{"compound": "initially bare Si(100), with buckled dimers (p(2×2)), then modified (added HF: 0.8 per nm²)", "system": "recoil ejection of H from the surface, kick along the outward normal to the H atom, which has 1 H-Si bond to the surface and lies 0.07 Å below the highest atom, 1.18 nm² cell at 0 K", "method": "r2SCAN meta-GGA", "remark": "this method missed its lab check on differences between elements' cohesive energies", "vertical dissociation energy for removing a neutral hydrogen atom at fixed geometry [eV]": 3.47}
{"compound": "a-In–Ga–Zn–O with cation ratio In:Ga:Zn = 1:1:2", "system": "Zn atom (bonded to 5 O at 1.99 to 2.24 Å), pristine, quenched model 6", "method": "r2SCAN with semicore states", "remark": "such values missed their lab check; a learned potential made the glass", "⁶⁷Zn quadrupole coupling constant (C_Q) [MHz]": -18.9}
{"compound": "adsorbed [Al(CH₃CH(CH₂)CH₃)2(acac)] on the aluminum/nickel-terminated (110) surface of NiAl", "system": "acac: acetylacetonate", "method": "rev-vdW-DF2", "longest C-O bond length in the adsorbate [Å]": 1.47}
{"compound": "aqueous cleavage of the Sb-O bond of Sb(OH)2-OSb(OH)2 (a cluster model of the native oxide of a III-V compound of Sb) by F⁻", "system": "3 additional explicit water molecules, 1 M etchant, associative mechanism", "method": "ωB97M-V/C-PCM//B3LYP-D4", "remark": "this method missed its lab check", "Gibbs energy change ΔG for forming the prereaction complex from the separated reactants at 25 °C [kJ/mol]": 23.5, "activation free energy from the separated reactants to the first transition state (Sb–F bond formation) at 25 °C [kJ/mol]": 18.6, "Gibbs free energy at 25 °C of adduct intermediate Int1 referenced to the infinitely separated reactants [kJ/mol]": 5.0, "free energy at 25 °C of the second activated complex (2 hydrogen transfers) relative to the sum of the individual reactant free energies [kJ/mol]": 41.0, "Gibbs free energy change from the separated reactants to the second intermediate, an adduct, at 25 °C [kJ/mol]": 38.3, "ΔG‡ for H transfer via TS3 measured from the separated reactants at 25 °C [kJ/mol]": 43.7}
{"compound": "dissociation step *SiH₃N(CH₃)₂ → *N(CH₃)₂ + *SiH₃ on the (100) facet of CoSi terminated by both Co and Si", "method": "optB88-vdW//rev-vdW-DF2", "remark": "the same calculation in rev-vdW-DF2 missed its lab check; it probably has a faster way to split", "activation energy from the adsorbed reactant [eV]": 1.03, "E_TS relative to the gas-phase reactant [eV]": -0.94}
{"compound": "Fe", "space_group": "Im3̄m", "system": "substitutional Mn (Fe site) at the 1/2⟨111⟩ dislocation of screw character, b = 1/2⟨111⟩, line direction ⟨111⟩, defect spacing of 7.4 Å along the line", "method": "RPBE", "remark": "the guest's moment changes sign between sites or methods; functionals differ widely in iron", "Hirshfeld magnetic moment of Mn in the bulk [μB]": 2.44}
{"compound": "elementary step Al(C₂H₅)F* → Al(C₂H₅)* + F* at the Al/Co-terminated (110) surface of CoAl", "method": "RPBE//rev-vdW-DF2", "remark": "this method puts whole depositions too far uphill", "Δ_rE for separately adsorbed species [eV]": 0.54}
{"compound": "gas-phase ligand exchange Al(CH3CH(CH3)O)(CH3)2 + Zn(C2H5)2 → Al(CH3CH(CH3)O)(C2H5)(CH3) + Zn(C2H5)(CH3)", "method": "collision-limit rate theory on PBE0-D3(BJ)//ωB97X-D3(BJ)", "remark": "not checked against measurements; no saddle was found, and the real rate may be far lower", "base-10 logarithm of an upper limit to the limiting high-pressure rate constant k_∞ in cm³ molecule⁻¹ s⁻¹ at 100 °C": -9.8, "base-10 logarithm of an upper limit to the limiting high-pressure rate constant k_∞ in cm³ molecule⁻¹ s⁻¹ at 200 °C": -9.7, "base-10 logarithm of an upper limit to the limiting high-pressure rate constant k_∞ in cm³ molecule⁻¹ s⁻¹ at 300 °C": -9.7, "base-10 logarithm of an upper limit to the limiting high-pressure rate constant k_∞ in cm³ molecule⁻¹ s⁻¹ at 400 °C": -9.7}
{"compound": "dried amorphous SiO₂ surface with strained, exposed Si and a free OH density of 1.4 nm⁻²", "system": "Mg atom (in C5H5Mg; bonded to 5 C, and to O of the surface) of reacted MgCp2 (split into C5H5Mg (on O) and C5H5 (on Si)), coverage 0.69 × 10¹⁴ cm⁻²", "method": "r2SCAN ΔSCF on r2SCAN+rVV10 geometries", "remark": "its lab check passed, but had no case like this; one small patch, and a learned potential made the glass; the surface is metastable, as it has a lower form; its calibration, in a metal, may not carry over; other products may be lower", "Mg 2p3/2 XPS peak position on a binding-energy scale zeroed at the adsorbate-free surface's vacuum level and calibrated with one measured line [eV]": 57.08}
{"compound": "H₃O⁺-assisted cleavage of the Si–O bond by HF in water for the Si(OH)₃-OSi(OH)F₂ cluster model of SiO₂", "system": "3 extra explicit H2O, [preassociated etchant] = 1 M, associative mechanism", "method": "ωB97M-V/SMD//B3LYP-D4", "remark": "this method missed its lab check; in ωB97M-V/SMD it lies below a neighboring minimum, so is no barrier from that side", "relative Gibbs energy of TS2 (hydrogen transfer, 25 °C, separated reactants as zero) [kJ/mol]": 24.3}
{"compound": "a-In–Ga–Zn–O with cation ratio In:Ga:Zn = 1:1:4", "system": "O atom (bonded to 1 In, 1 Ga and 2 Zn; 3.32 Å from the defect) at interstitial H (charge -1; as a hydroxyl; nearest metals Ga at 2.5 Å, Zn at 2.7 Å, In at 2.8 Å, Ga at 3.4 Å and Zn at 3.6 Å)", "method": "LAK on r2SCAN geometries", "remark": "such values missed their lab check; a learned potential made the glass; metals trap two of the electrons, and in HSE06 such forms are almost never as stable as charge +1; includes a lasting rearrangement of the glass", "¹⁷O C_Q [MHz]": -2.09}
{"compound": "alpha-Si₃N₄", "space_group": "P31c", "system": "vanadium at the Si position, at the 6c position, 4 × N at ⟨d⟩ = 1.74 Å, Δμ = 0 for every species exchanged, relative to its elemental phase", "method": "r2SCAN with HSE06 band edges", "remark": "not checked against measurements", "defect formation enthalpy with the Fermi energy at midgap [eV]": 1.56, "most stable charge state with the Fermi level at midgap [e]": 0.00}
{"compound": "Se_S in free-standing monolayer Janus 2H-MoSSe", "method": "rev-vdW-DF2", "stable charge state at midgap Fermi level [e]": 0.00}
{"compound": "amorphous In-Ga oxide (In:Ga = 1:2)", "system": "Ga atom (bonded to 4 O and 1 H; to 4 O without the defect; 2.15 Å from the defect) at interstitial H (charge -1; as H on metal; nearest metals In at 1.8 Å, Ga at 2.1 Å, Ga at 3.1 Å, Ga at 3.4 Å and Ga at 3.7 Å)", "method": "r2SCAN meta-GGA", "remark": "such values missed their lab check; a learned potential made the glass; usually not the lowest form at this charge", "C_Q(⁷¹Ga) [MHz]": 17.5, "EFG asymmetry parameter η": 0.65}
{"compound": "antipolar orthorhombic (Pbca) ZrO2", "system": "clamped to the polar phase's (111) plane at +2% biaxial strain, in its own lowest orientation", "method": "DFT (PBEsol)", "remark": "not checked against measurements", "calculated energy gap [eV]": 3.66}
{"compound": "Mo(111) with adsorbed BH₂Cl", "method": "RPBE//rev-vdW-DF2", "remark": "the same calculation in rev-vdW-DF2 missed its lab check; some starts fell apart, so it may be short-lived", "ΔE_ads (negative for stable adsorption) [eV]": -1.86, "formation energy relative to BH₃(g), HCl(g) and H₂(g) [eV]": -2.74}